DFT results

[PBEsol ΔSCF on r2SCAN+rVV10 geometries] pristine surface of amorphous InGaZnO4, surface Zn atom (bonded to 3 O, and to N of the adsorbate; 1.5 Å below the adsorbate-free surface's top heavy atom) beside intact adsorbed ZrCp(NMe2)3, coverage 0.86 per nm² (remark: its lab check passed, but had no case like this; one small patch, and a learned potential made the glass; its calibration, in a metal, may not carry over; at best metastable, as a reacted form is lower): zinc 2p3/2 ionisation energy referred to the adsorbate-free surface's vacuum level after calibration against a single measured line = 1026.99 eV